Simulation summary

TaNb10 in C2/m, at 5 GPa by r2SCAN meta-GGA => N(E) within ~0.4 eV of EF 1.330 states/eV per atom
SrMn7O12 in Im-3, -3% biaxial strain in the (001) plane, other dimensions held by r2SCAN meta-GGA (remark: doubtful: two programs disagree under PBEsol) => N(E) within ~0.4 eV of EF 0.145 states/eV per atom, spin polarisation in the vicinity of the Fermi level 98.08 %
Sn3V2SSe9 in P3m1, No. 156 by rev-vdW-DF2 => N(E) within ~0.4 eV of EF 0.448 states/eV per atom, spin polarisation in the vicinity of the Fermi level 65.03 %, largest local spin magnetic moment μ_spin 1.341 Bohr magnetons
CoIn2 in Fddd, at 7.5 GPa by r2SCAN+rVV10 => N(E) within ~0.4 eV of EF 0.813 states/eV per atom
Y3Sc2SiTe5 in C2/m, +0.8% biaxial strain in the (010) plane by DFT-LDA => N(E) within ~0.4 eV of EF 0.323 states/eV per atom
Ni4Pt4CoFe3 in Pmm2, No. 25, shear strain of +5.4% between the [001] and [100] directions by DFT (PBEsol) => N(E) within ~0.4 eV of EF 0.909 states/eV per atom, spin polarisation in the vicinity of the Fermi level -50.22 %, largest local spin magnetic moment μ_spin 2.981 Bohr magnetons, strain energy per atom 15.81 meV atom⁻¹, shearing stress 7.597 GPa
In7NAs3Bi3 in R3m, on the lattice of In7NAs3Sb3 by r2SCAN meta-GGA => N(E) within ~0.4 eV of EF 0.141 states/eV per atom
Co8WTa3 in R3m, No. 160, non-spin-polarized by SCAN+rVV10 => N(E) within ~0.4 eV of EF 1.373 states/eV per atom
PdCoFe10 in C2/m, No. 12, -1% axial strain in the [010] direction by HSE06 hybrid DFT => N(E) within ~0.4 eV of EF 0.362 states/eV per atom, spin polarisation in the vicinity of the Fermi level -43.39 %, largest local spin magnetic moment μ_spin 3.179 Bohr magnetons
TiMo2WSe8 in P3m1, No. 156, +3.6% axial strain in the [11-20] direction by DFT-LDA => N(E) within ~0.4 eV of EF 0.169 states/eV per atom
FeCu2GeSe4 in Pmn2_1, No. 31 by DFT (PBEsol) (remark: not the ground state) => N(E) within ~0.4 eV of EF 0.430 states/eV per atom, spin polarisation in the vicinity of the Fermi level -54.35 %, largest local spin magnetic moment μ_spin 3.018 Bohr magnetons
WMoV4Ti2Ge4 in Cm, No. 8 by AM05 => N(E) within ~0.4 eV of EF 0.711 states/eV per atom
MgMnCoPt in F-43m by HSE12 => N(E) within ~0.4 eV of EF 0.389 states/eV per atom, spin polarisation in the vicinity of the Fermi level -47.03 %, largest local spin magnetic moment μ_spin 4.161 Bohr magnetons
NbGeC2 in P3m1, No. 156, under biaxial strain of -1% in the (0001) plane by DFT (PBEsol) => N(E) within ~0.4 eV of EF 0.339 states/eV per atom, strain energy per atom 3.179 meV atom⁻¹, mean in-plane stress σ∥ (positive = tensile) -3.801 GPa
Cu2SrO3 in Pmmn, No. 59, under biaxial strain of -0.8% in the (010) plane by DFT (PBEsol) => N(E) within ~0.4 eV of EF 0.304 states/eV per atom, strain energy per atom 1.064 meV atom⁻¹, mean in-plane stress σ∥ (positive = tensile) -1.379 GPa
Al4NiTi in I2_12_12_1, No. 24 by HSE12 => N(E) within ~0.4 eV of EF 0.324 states/eV per atom
V2Pt2S6TeSe in P1, spins alternating (001) planes by rVV10 => N(E) within ~0.4 eV of EF 0.478 states/eV per atom, largest local spin magnetic moment μ_spin 0.703 Bohr magnetons, energy difference E − EFM (reference initialized as FM) 49.49 meV per V atom
TaCo in Pmma by r2SCAN+SOC => N(E) within ~0.4 eV of EF 0.959 states/eV per atom
Sn2W2S3Se5 in P3m1 by rev-vdW-DF2 => N(E) within ~0.4 eV of EF 0.335 states/eV per atom
CaPdGa in P21/c, +3% biaxial strain in the (100) plane by HSE06 hybrid DFT => N(E) within ~0.4 eV of EF 0.304 states/eV per atom
ReTiV2S8 in Pm, No. 6 by r2SCAN+D3(BJ) => N(E) within ~0.4 eV of EF 0.456 states/eV per atom
Ru6TiSi5 in Cmmm, No. 65, +0.5% axial strain in the [010] direction by r2SCAN meta-GGA => N(E) within ~0.4 eV of EF 0.166 states/eV per atom, strain energy per atom 0.293 meV atom⁻¹, uniaxial stress (tension positive) 1.487 GPa
Sn5SSe5Te4 in P3m1, No. 156 by rev-vdW-DF2 => N(E) within ~0.4 eV of EF 0.393 states/eV per atom
GdAg2In in P4/mmm, P4/mmm order with 67% unlike pairs by HISS => N(E) within ~0.4 eV of EF 0.409 states/eV per atom, spin polarisation in the vicinity of the Fermi level 17.46 %, largest local spin magnetic moment μ_spin 7.360 Bohr magnetons